DFT results

PET-OMat-S (machine-learned potential) run on InBP2 (R3m), (11-20)-oriented surface, 5.4 Å thick film finished: surface energy = 0.14 J/m²
DFT-r2SCAN run on TaSnS4 (P2/m), neutral interstitial Sn (Sn_i), simulation box of 24 atoms finished: density of states within about 0.4 eV of the Fermi level = 0.311 states/eV per atom